Simulation summary

Task: estimate the HSE06 (partly with r2SCAN force constants) + T-matrix and Boltzmann transport result for S incorporated on the O sublattice (S_O) in cubic indium(III) oxide (neutral, defect concentration 1 × 10²⁰ cm⁻³) (remark: the same calculation in r2SCAN missed its lab check).
Answer: κ_lat(200 K) 18.7 W/m·K, κ_lat(400 K) 8.62 W/m·K and κ_lat(600 K) 5.91 W/m·K

Q: What does HSE06 (partly with r2SCAN force constants) + T-matrix and Boltzmann transport give for interstitial Cu in zinc-blende InAs (space group F-43m) (charge +1, no free-carrier scattering, 1e20 defects/cm³) (remark: the same calculation in r2SCAN missed its lab check on dopants that give free carriers; the defect's scattering is probably a little low; rough, as an atom is too loosely held to be harmonic)?
A: The κ_lat(200 K) is 23.6 W/m·K, the κ_lat(400 K) is 13.1 W/m·K and the κ_lat(600 K) is 8.87 W/m·K.

Task: estimate the HSE06 (partly with r2SCAN force constants) + T-matrix and Boltzmann transport result for Sn incorporated on the Al sublattice (Sn_Al) in wurtzite aluminum nitride (charge state +1, free-carrier scattering neglected, defect concentration 1 × 10²⁰ cm⁻³, directionally averaged) (remark: the same calculation in r2SCAN missed its lab check on dopants that give free carriers; the defect's scattering is probably a little low).
Answer: κ_lat(200 K) 186 W/m·K, κ_lat(400 K) 109 W/m·K and κ_lat(600 K) 77.8 W/m·K

Q: What does r2SCAN + T-matrix and Boltzmann transport give for Ga on Al's site in AlSb (space group F-43m) (neutral, 1e20 defects/cm³) (remark: this method missed its lab check)?
A: The κ_lat(200 K) is 66.4 W/m·K, the κ_lat(400 K) is 33.9 W/m·K and the κ_lat(600 K) is 21.7 W/m·K.

Q: What does r2SCAN + T-matrix and Boltzmann transport give for Hf incorporated on the C sublattice (Hf_C) in 4H-silicon carbide (4H phase, hexagonal carbon site, charge state 0, Hf displaced on relaxation as in a vacancy-interstitial pair, defect density 1e20 cm^-3, averaged over crystal directions) (remark: this method missed its lab check)?
A: The κ_lat(200 K) is 133 W/m·K, the κ_lat(400 K) is 81.6 W/m·K and the κ_lat(600 K) is 63.2 W/m·K.

Task: estimate the r2SCAN + T-matrix and Boltzmann transport result for H incorporated on the As sublattice (H_As) in zinc-blende gallium(III) arsenide (off-centre H configuration, q = +2, n_def = 1 × 10^20 cm^-3, phonon–electron scattering omitted) (remark: this method missed its lab check on dopants that give free carriers; the defect's scattering is probably a little low; rough, as an atom is too loosely held to be harmonic).
Answer: κ_lat(200 K) 18.0 W/m·K, κ_lat(400 K) 11.7 W/m·K and κ_lat(600 K) 8.93 W/m·K

Q: What does HSE06 (partly with r2SCAN force constants) + T-matrix and Boltzmann transport give for Ga incorporated on the Be sublattice (Ga_Be) in wurtzite beryllia (charge state +1, free-carrier scattering neglected, defect concentration 1 × 10²⁰ cm⁻³, directionally averaged) (remark: the same calculation in r2SCAN missed its lab check on dopants that give free carriers; the defect's scattering is probably a little low)?
A: The κ_lat(200 K) is 231 W/m·K, the κ_lat(400 K) is 150 W/m·K and the κ_lat(600 K) is 107 W/m·K.

Task: estimate the HSE06 (partly with r2SCAN force constants) + T-matrix and Boltzmann transport result for Al incorporated on the Si sublattice (Al_Si) in beta-silicon nitride (charge state -1, free-carrier scattering neglected, defect concentration 1 × 10²⁰ cm⁻³, directionally averaged) (remark: the same calculation in r2SCAN missed its lab check on dopants that give free carriers; the defect's scattering is probably a little low; this method makes the pure crystal's conductivity far too high).
Answer: κ_lat(200 K) 267 W/m·K, κ_lat(400 K) 115 W/m·K and κ_lat(600 K) 72.4 W/m·K

Q: What does r2SCAN + T-matrix and Boltzmann transport give for W incorporated on the Ga sublattice (W_Ga) in beta-gallium(III) oxide (space group C2/m) (1×10²⁰ defects per cm³ on octahedral gallium sites, each of charge +3, ignoring scattering by free electrons and holes, mean over crystal directions) (remark: this method missed its lab check on dopants that give free carriers; the defect's scattering is probably a little low; the change in the bonds probably reaches beyond the atoms calculated)?
A: The κ_lat(200 K) is 14.9 W/m·K, the κ_lat(400 K) is 8.72 W/m·K and the κ_lat(600 K) is 6.34 W/m·K.

Q: What does r2SCAN + T-matrix and Boltzmann transport give for interstitial Li (Li_i) in diamond cubic silicon (space group Fd-3m) (q = +1, defect density 1×10²⁰ cm⁻³, without phonon-carrier scattering) (remark: this method missed its lab check on dopants that give free carriers)?
A: The κ_lat(200 K) is 236 W/m·K, the κ_lat(400 K) is 98.7 W/m·K and the κ_lat(600 K) is 62.6 W/m·K.

Task: estimate the r2SCAN + T-matrix and Boltzmann transport result for Ta on B's site in zinc-blende BP (space group F-43m) (charge +2, Ta relaxed off the site, no free-carrier scattering, 1e20 defects/cm³) (remark: this method missed its lab check on dopants that give free carriers).
Answer: κ_lat(200 K) 133 W/m·K, κ_lat(400 K) 81.1 W/m·K and κ_lat(600 K) 63.5 W/m·K

Task: estimate the PBEsol (partly with r2SCAN force constants) + T-matrix and Boltzmann transport result for interstitial Al (Al_i) in rock-salt magnesia (q = +3, defect density 1×10²⁰ cm⁻³, without phonon-carrier scattering) (remark: the same calculation in r2SCAN missed its lab check on dopants that give free carriers; the defect's scattering is probably a little low).
Answer: κ_lat(200 K) 41.2 W/m·K, κ_lat(400 K) 25.0 W/m·K and κ_lat(600 K) 17.8 W/m·K

Task: estimate the r2SCAN + T-matrix and Boltzmann transport result for Nb incorporated on the Ga sublattice (Nb_Ga) in rhombohedral indium gallium zinc oxide (space group R3m) (orientationally averaged, ordered configuration, 1×10²⁰ cm⁻³ defects in the +2 charge state, without scattering by free carriers) (remark: this method missed its lab check on dopants that give free carriers; the defect's scattering is probably a little low; the real, disordered material conducts heat much less well).
Answer: κ_lat(200 K) 36.5 W/m·K, κ_lat(400 K) 15.8 W/m·K and κ_lat(600 K) 10.2 W/m·K

Task: estimate the HSE06 (partly with r2SCAN force constants) + T-matrix and Boltzmann transport result for Si on Al's site in alpha-Al2O3 (space group R-3c) (charge +1, no free-carrier scattering, 1e20 defects/cm³, averaged over directions) (remark: the same calculation in r2SCAN missed its lab check on dopants that give free carriers; the defect's scattering is probably a little low).
Answer: κ_lat(200 K) 68.4 W/m·K, κ_lat(400 K) 24.9 W/m·K and κ_lat(600 K) 15.9 W/m·K

Task: estimate the PBEsol (partly with r2SCAN force constants) + T-matrix and Boltzmann transport result for Mn incorporated on the Ge sublattice (Mn_Ge) in zinc-blende Ge0.5Si0.5 (space group F-43m) (ordered configuration, charge state 0, spin S = 3/2, n_def = 1 × 10²⁰ cm⁻³) (remark: the same calculation in r2SCAN missed its lab check; leaves out scattering by the defect's spin or reorientation; rough, as its electronic state depends on the k-points; the real, disordered material conducts heat much less well).
Answer: κ_lat(200 K) 32.1 W/m·K, κ_lat(400 K) 21.5 W/m·K and κ_lat(600 K) 16.8 W/m·K

Task: estimate the r2SCAN + T-matrix and Boltzmann transport result for interstitial F (F_i) in cubic boron nitride (q = -1, defect density 1×10²⁰ cm⁻³, without phonon-carrier scattering) (remark: this method missed its lab check on dopants that give free carriers; the defect's scattering is probably a little low).
Answer: κ_lat(200 K) 639 W/m·K, κ_lat(400 K) 274 W/m·K and κ_lat(600 K) 222 W/m·K